Simulation summary

formula; space group; system; theory; remark; mean density of states in a window of roughly ±0.4 eV centred on EF [states/eV per atom]
L11 PtCu; R-3m; Cd substituting for Pt, 12.5% Cd; EV93; -; 0.512
BeAg2SnTe4; I-42m; Cu substituting for Ag, 1 in 8; DFT (LDA); doubtful: the average over energy may be far from the value at the Fermi level itself, and can even change the other way; 0.270
YNiB₄; I4/mmm; C_B center (3-fold site), 1 of 16 replaced; hybrid DFT (HSE06); -; 0.228
Sc5NO5; C2/m; neutral Sc vacancy (site 3 of 3), 33-atom cell; vdW-DF; -; 0.204